Compound & Symmetry & System & Method & Remark & Result \\
\hline
wurtzite indium nitride & - & antimony substituting for nitrogen, 1-in-18 replacement & r2SCAN+D3(BJ)+SOC & doubtful: it includes the strain energy of another functional's geometry & substitution energy 2.85 eV \\
IrNi$_2$ intermetallic & I4/mmm & (001) surface, t$_{film}$ = 5.1 Å & OFR2 & doubtful & density of states N(E) averaged over approximately E$_F$ ± 0.2 eV 1.942 states/eV per atom \\
MnAgIn$_2$Se$_4$ (manganese silver indium selenide) & I$\bar{4}$2m & neutral silver antisite on the indium site, 32-atom supercell & LDA & - & density of states N(E) averaged over approximately E$_F$ ± 0.4 eV 0.242 states/eV per atom; spin polarization near the Fermi level -45.79 %; cell spin magnetic moment 18.86 μ_B; largest on-site spin moment 4.282 μ_B \\
L21 MnCo$_2$Al (110) & - & t$_{film}$ = 9.9 Å & BEEF-vdW & - & magnetization M 1.08 μB per atom \\
SnGe5Si8 & R3m & neutral Ge-on-Si antisite (site 1 of 8), 42-atom cell, from the pure elements & SevenNet-0 (machine-learned potential) & - & defect formation energy -0.06 eV \\
KAs$_2$ (potassium arsenide) & C2/m & - & MACE-MPA-0 (machine-learned potential) & - & G$_H$ 9.08 GPa; Hill-averaged Young's modulus 23.65 GPa; ν$_H$ 0.302; longitudinal acoustic velocity (polycrystalline average) 2.993 km s⁻¹; transverse acoustic velocity v$_T$ in polycrystalline form 1.593 km s⁻¹; θ$_D$ from elastic constants 172.0 K \\
GdCd$_3$ intermetallic & P6$_3$/mmc & - & HSEsol & - & magnetization M 1.85 μB per atom \\
Fe$_6$InGaB (iron indium gallium boride) & P$\bar{6}$ & - & HSE & - & density of states N(E) averaged over approximately E$_F$ ± 0.4 eV 0.257 states/eV per atom; spin polarization near the Fermi level -10.54 %; largest on-site spin moment 3.053 μ_B; mixing enthalpy with respect to P$\bar{6}$2m Fe$_6$Ga$_2$B and P$\bar{6}$2m Fe$_6$In$_2$B 18.50 meV/atom \\
FePtCu$_2$ intermetallic & I$\bar{4}$m2 & (100) surface, t$_{film}$ = 7.4 Å & r2SCAN+rVV10 & - & density of states N(E) averaged over approximately E$_F$ ± 0.2 eV 0.627 states/eV per atom; spin polarization near the Fermi level -54.50 %; largest on-site spin moment 3.442 μ_B \\
InBN$_2$ & I$\bar{4}$2d & - & LAK & doubtful & harmonic mean of the directional hole effective masses 0.506 m_e \\
ZrNbMo intermetallic & Imma & tungsten substituting for molybdenum, doped with 12.5% tungsten & r2SCAN+SOC & - & density of states N(E) averaged over approximately E$_F$ ± 0.4 eV 1.059 states/eV per atom \\
ordered Ga$_{0.8}$Al$_{0.2}$As$_{0.2}$Sb$_{0.8}$ (010) & Cm & t$_{film}$ = 8.5 Å & TM & - & CBM depth below vacuum 3.99 eV \\
Ag$_2$GeS$_2$Te & Cmc2$_1$ & - & GGA-PBEsol & - & harmonic mean of the directional hole effective masses 0.128 m_e \\
Nb$_5$Mo intermetallic & P4/mmm & (110) surface, t$_{film}$ = 9.2 Å & HSE & - & computed band gap E$_g$ 0.00 eV \\
Sc$_4$Au$_3$In intermetallic & R$\bar{3}$m & neutral scandium antisite on the gold site (8-fold site), 32-atom supercell & HSE & - & density of states N(E) averaged over approximately E$_F$ ± 0.4 eV 0.566 states/eV per atom \\
VCr$_3$ intermetallic & Cmcm & neutral vacant chromium site (next to 4 Cr and 4 V), 32-atom supercell & r²SCAN & - & mean outward relaxation of the nearest neighbours around the defect -0.044 Å; largest host-atom relaxation distance 0.110 Å \\